| crystal | case | functional | remark | result |
|---|---|---|---|---|
| pristine cobalt (0001) substrate | C atom (in C2H6Ga; bonded to 3 H and Ga; one of 2 alike) of the adsorbed product of the step GaMe3 → GaMe2* + Me*, coverage 1.19 × 10¹⁴ cm⁻² | RPBE ΔSCF on r2SCAN+rVV10 geometries | not checked against measurements; the product may have lower forms | core-level C 1s binding-energy shift (relative to C bonded to 3 H and Ga in gaseous GaMe3, after adding the adsorbate-free surface's work function) -1.56 eV |
| pristine tungsten (110) substrate | C atom (bonded to H and 2 C, and to 2 W of the surface; C-C 1.46 to 1.47 Å, C-surface W 2.43 to 2.45 Å; one of 2 alike) of intact adsorbed PhSH, coverage 0.88 × 10¹⁴ cm⁻² | PBEsol ΔSCF on r2SCAN+rVV10 geometries | not checked against measurements; at best metastable, as a reacted form is lower | core-level C 1s binding-energy shift (relative to C bonded to H and 2 C in gaseous PhSH, which has several such atoms, after adding the adsorbate-free surface's work function) -0.58 eV |
| 4H-SiC | interstitial Ti atom, 4H polytype, charge +4, atom: C with 4 Si at 1.94 to 2.11 Å and 1 Ti at 1.97 Å, 2.0 Å from the defect | PBEsol ΔSCF on r2SCAN geometries | such values missed their lab check | core-level C 1s binding-energy shift (relative to the same site in the perfect crystal) 2.63 eV; core-level C 1s binding-energy shift (relative to the mean over C's sites in the perfect crystal) 2.61 eV |
| buckled-dimer Si0.5Ge0.5(100)p(2×2) surface without adsorbates | C atom (in C2H5; bonded to 3 H and C) of reacted ZnEt2 (split into C2H5Zn (on Ge) and C2H5 (on Si)), coverage 0.82 × 10¹⁴ cm⁻² | HSE06 ΔSCF on r2SCAN+rVV10 geometries | not checked against measurements; one random arrangement of the alloy; other products may be lower | core-level C 1s binding-energy shift (relative to C bonded to 3 H and C in gaseous ZnEt2) -0.99 eV |
| bare, unpassivated (110) RuAl | C atom (bonded to O and Co, and to 2 Ru and Al of the surface; one of 2 alike) of intact adsorbed dicobalt hexacarbonyl tert-butylacetylene, coverage 1.00 × 10¹⁴ cm⁻² | PBEsol ΔSCF on r2SCAN+rVV10 geometries | not checked against measurements; partly dissociated, with a bond stretched by over 18%; at best metastable, as a reacted form is lower | core-level C 1s binding-energy shift (relative to C bonded to O and Co in gaseous CCTBA, a mean over 6 such atoms, after adding the adsorbate-free surface's work function) -2.89 eV |
| hydroxyl-covered monoclinic HfO2(-111) with OH densities of 2.3 nm⁻² (terminal) and 2.3 nm⁻² (bridging) | C atom (bonded to 3 H and C; one of 6 alike) of intact adsorbed 2,2,6,6-tetramethyl-3,5-heptanedione (enol), coverage 0.57 × 10¹⁴ cm⁻² | r2SCAN ΔSCF on r2SCAN+rVV10 geometries | not checked against measurements; at best metastable, as a reacted form is lower | core-level C 1s binding-energy shift (relative to C bonded to 3 H and C in gaseous Hthd, a mean over 6 such atoms) -0.25 eV; initial-state part of the C 1s shift (relative to C bonded to 3 H and C in gaseous Hthd, a mean over 6 such atoms) 0.69 eV; final-state (screening) part of the C 1s shift (relative to C bonded to 3 H and C in gaseous Hthd, a mean over 6 such atoms) -0.94 eV |
| pristine titanium (0001) substrate | C atom (in C6H5CoO; bonded to H, 2 C and Co, and to Ti of the surface) of the adsorbed product of the step CoCp(CO)2 → Co(C5H5)(CO)* + CO*, coverage 0.84 × 10¹⁴ cm⁻² | PBEsol ΔSCF on r2SCAN+rVV10 geometries | not checked against measurements; the product may have lower forms | core-level C 1s binding-energy shift (relative to C bonded to H, 2 C and Co in gaseous CoCp(CO)2, after adding the adsorbate-free surface's work function) -1.59 eV |
| pristine ruthenium (0001) substrate | C atom (in C8H20N2Si; bonded to 3 H and C; C-C 1.53 Å; one of 3 alike) of reacted SiH2(NHtBu)2 (split into C8H21N2Si (on Ru) and H (on Ru)), coverage 0.63 × 10¹⁴ cm⁻² | RPBE ΔSCF on r2SCAN+rVV10 geometries | not checked against measurements; other products may be lower; a charge-transfer final state, so the main line may lie higher | core-level C 1s binding-energy shift (relative to C bonded to 3 H and C in gaseous SiH2(NHtBu)2, after adding the adsorbate-free surface's work function) -0.51 eV |
| clean C54-TiSi2(001) | C atom (in C6H18HfN3; bonded to 3 H and N; C-N 1.47 Å; one of 5 alike) of reacted HfCp(NMe2)3 (split into C6H18HfN3 (on Si and Ti) and C5H5 (on Ti)), coverage 0.64 × 10¹⁴ cm⁻² | r2SCAN ΔSCF on r2SCAN+rVV10 geometries | not checked against measurements; the thin slab distorts; the surface is metastable, as it has a lower form; other products may be lower | core-level C 1s binding-energy shift (relative to C bonded to 3 H and N in gaseous HfCp(NMe2)3, after adding the adsorbate-free surface's work function) -1.42 eV; initial-state part of the C 1s shift (relative to C bonded to 3 H and N in gaseous HfCp(NMe2)3, after adding the adsorbate-free surface's work function) 0.64 eV; final-state (screening) part of the C 1s shift (relative to C bonded to 3 H and N in gaseous HfCp(NMe2)3, after adding the adsorbate-free surface's work function) -2.06 eV |
| hydroxylated α-Al2O3(0001), with 15.3 bridging OH per nm² | C atom (in a molecule with no bond to the surface; bonded to 3 H and N; one of 4 alike) of intact adsorbed W(NtBu)2(NMe2)2, coverage 0.73 per nm² | r2SCAN ΔSCF on r2SCAN+rVV10 geometries | not checked against measurements | core-level C 1s binding-energy shift (relative to C bonded to 3 H and N in gaseous W(NtBu)2(NMe2)2) -0.89 eV; initial-state part of the C 1s shift (relative to C bonded to 3 H and N in gaseous W(NtBu)2(NMe2)2) -0.09 eV; final-state (screening) part of the C 1s shift (relative to C bonded to 3 H and N in gaseous W(NtBu)2(NMe2)2) -0.80 eV |
| (101)-oriented α-cristobalite SiO2 with a single-silanol surface concentration of 4.9 × 10¹⁴ cm⁻² | C atom (in C6H8Ir; bonded to H, 2 C and Ir; one of 4 alike) of the adsorbed product of the step O-H* + Ir(MeCp)(chd) → O-Ir(chd)* + MeCpH (chd = 1,3-cyclohexadiene), coverage 0.61 × 10¹⁴ cm⁻² | PBEsol ΔSCF on r2SCAN+rVV10 geometries | not checked against measurements; the product may have lower forms | core-level C 1s binding-energy shift (relative to C bonded to H, 2 C and Ir in gaseous Ir(MeCp)(chd), a mean over 2 such atoms) 0.71 eV |
| amorphous Si3N4 with 4.3 NH2 and 4.3 NH per nm² | C atom (bonded to 3 H and N; one of 6 alike) of intact adsorbed ZrCp(NMe2)3, coverage 0.86 per nm² | HSE06 ΔSCF on r2SCAN+rVV10 geometries | not checked against measurements; one small patch, and a learned potential made the glass; the surface is metastable, as it has a lower form; partly dissociated, with a bond stretched by over 18%; a bond of the surface opens | core-level C 1s binding-energy shift (relative to C bonded to 3 H and N in gaseous ZrCp(NMe2)3) -0.56 eV |